DFT results

amorphous SiO2 surface bearing 4.1 OH groups per nm², reaction O-H* + Ru(cymene)(chd) → O-Ru(chd)(cymene·H)* (Ru(cymene)(chd) = (1,3-cyclohexadiene)(p-cymene)ruthenium) at a full inhibitor layer of bis(dimethylamino)dimethylsilane (bound by SiMe2(NMe2)2 + H* → SiC4H12N* + C2H7N; 2.1 per nm²), 1.45 nm² surface unit cell, gas-phase pressure of 10 Pa by transition-state theory on optB88-vdW//r2SCAN+rVV10 (remark: not checked against measurements; from a constrained structure, not a true saddle; one patch of a glass that a learned potential made; the slab has a lower form; with estimated vibrations) → log10 of the rate constant of the reaction from the adsorbed state in s⁻¹ (250 °C) -7.4
non-crystalline Si3N4 with 4.3 surface NH2 and 4.3 surface NH per square nanometer, reaction [C2H3O2]* + HfCp(OMe)3 → OMe* + [C2H3O2]Hf(C5H5)(OMe)2 (HfCp(OMe)3 = (cyclopentadienyl)trimethoxohafnium) at a full inhibitor layer of acetic acid (bound by AcOH + NH2* → C2H3O2* + NH3; 4.3 per nm²), 1.16 nm² surface unit cell, gas-phase pressure of 10 Pa by transition-state theory on rev-vdW-DF2//r2SCAN+rVV10 (remark: not checked against measurements; a higher saddle may lie on the way; from a constrained structure, not a true saddle; its edge-sharing tetrahedra may be unusually reactive; one patch of a glass that a learned potential made; the slab has a lower form; with estimated vibrations) → log10 of the rate constant of the reaction from the adsorbed state in s⁻¹ (250 °C) -0.7
bare Cu(111), reaction [C6H4N3]* + HfCp(NMe2)3 → NMe2* + [C6H4N3]Hf(C5H5)(NMe2)2* (HfCp(NMe2)3 = (cyclopentadienyl)tris(dimethylamido)hafnium) at a full inhibitor layer of benzotriazole (bound by benzotriazole → C6H4N3* + ½ H2; 4.7 per nm²), less one molecule per cell,, 1.48 nm² cell, gas at 10 Pa by transition-state theory on rev-vdW-DF2//r2SCAN+rVV10 (remark: not checked against measurements; a higher saddle may lie on the way; a surface atom is drawn up, over an unknown barrier; from a constrained structure, not a true saddle; with estimated vibrations) → log10 of the rate constant of the reaction from the adsorbed state in s⁻¹ (250 °C) -10.0
amorphous HfO2 surface bearing 6.7 OH groups per nm², reaction O-H* + HfCp(NMe2)3 → O-Hf(C5H5)(NMe2)2* + HNMe2 (HfCp(NMe2)3 = (cyclopentadienyl)tris(dimethylamido)hafnium) at a full inhibitor layer of isopropanol (bound by iPrOH + OH* → C3H7O* + H2O; 5.0 per nm²), 1.19 nm² surface unit cell, gas-phase pressure of 10 Pa by transition-state theory on ωB97M-V//r2SCAN+rVV10 (remark: not checked against measurements; a surface atom is drawn up, over an unknown barrier; from a constrained structure, not a true saddle; one patch of a glass that a learned potential made; with estimated vibrations) → log10 of the rate constant of the reaction from the adsorbed state in s⁻¹ (250 °C) -55.4
bare W(110), reaction Mo(CO)6 → Mo(CO)5* + CO* at a full inhibitor layer of thiophene (bound by thiophene → C4H4S*; 2.7 per nm²), 1.48 nm² cell, gas at 10 Pa by transition-state theory on optB88-vdW//r2SCAN+rVV10 (remark: not checked against measurements; from a constrained structure, not a true saddle; the top may be a constrained point on the way into the layer; with estimated vibrations) → log10 of the rate constant of the reaction from the adsorbed state in s⁻¹ (250 °C) 2.5
amorphous Al2O3 with 7.2 OH per nm², reaction O-H* + AlMe3 → O-AlMe2* + CH4 (AlMe3 = trimethylaluminium) at a full inhibitor layer of aniline (bound by aniline + OH* → C6H6N* + H2O; 4.5 per nm²), less one molecule per cell,, 1.11 nm² cell, gas at 10 Pa by transition-state theory on ωB97M-V//r2SCAN+rVV10 (remark: not checked against measurements; one patch of a glass that a learned potential made; the slab has a lower form; with estimated vibrations) → log10 of the rate constant of the reaction from the adsorbed state in s⁻¹ (250 °C) -2.1
bare Ru(0001), reaction HfCl4 → HfCl3* + Cl* at a full inhibitor layer of HCOOH (bound by HCOOH → CHO2* + ½ H2; 7.6 per nm²), less one molecule per cell,, 1.57 nm² cell, gas at 10 Pa by transition-state theory on optB88-vdW//r2SCAN+rVV10 (remark: not checked against measurements; a lower path may exist; from a constrained structure, not a true saddle; the inhibitors move aside, over an unknown barrier; the top may be a constrained point on the way into the layer; with estimated vibrations) → log10 of the rate constant of the reaction from the adsorbed state in s⁻¹ (250 °C) -3.5
bare TiN(100), reaction Ru(chd)(CO)3 → Ru(chd)(CO)2* + CO* (Ru(chd)(CO)3 = tricarbonyl(1,3-cyclohexadiene)ruthenium) at a full inhibitor layer of butylphosphonic acid (bound by BuPO3H2 → PC4H10O3* + ½ H2; 5.6 per nm²), 1.78 nm² cell, gas at 10 Pa by transition-state theory on optB88-vdW//r2SCAN+rVV10 (remark: not checked against measurements; a surface atom is drawn up, over an unknown barrier; from a constrained structure, not a true saddle; its electronic state is in doubt; with estimated vibrations) → log10 of the rate constant of the reaction from the adsorbed state in s⁻¹ (250 °C) -72.6